* BAlNP [No. 160], (11-20) facet, 9.5 Å thick layer: PET-MAD-S 1.6 (machine-learned potential) surface formation energy 1.54 J m⁻²
* Rh, (001) thin film, roughly 12 Å in thickness, outermost Rh sites occupied by Pt: PBE+SOC density of states N(E) averaged over approximately EF ± 0.2 eV 1.591 states/eV per atom
* C54 TiSi2 [Fddd]: DFT-LDA density of states N(E) averaged over approximately EF ± 0.4 eV 0.356 states/eV per atom
* Sc2In2AlN5 [R3m]: HSE03 calculated band gap 2.78 eV
* BiSbSe2Te [No. 160], ultrathin sheet, 1L nanosheet: optB88-vdW ΔEf -0.17 eV atom⁻¹
* alpha-quartz SiO2, (10-10) facet, 10.0 Å thick layer: DFT (PBEsol) average nearest-neighbor distance 1.610 Å, height difference between the highest and lowest nuclei in the film 8.817 Å, closest atom–atom distance 1.532 Å
* SrB6 [Pm-3m], (110) surface, 8.9 Å film: PBEsol+D3 (remark: doubtful: it includes the strain energy of another functional's geometry) surface formation energy 3.25 J m⁻²
* IrCo2Ni [P3m1]: PET-OMat-S (machine-learned potential) C44 83.73 GPa